First-principles data

Within PBE+D3(BJ), Pb substituting for In in thortveitite-type In2Ge2O7 [C2/m] (1 in 6) is found to have a M_tot per cell of 0.926 Bohr magnetons and a highest spin moment of any atom of 0.293 Bohr magnetons.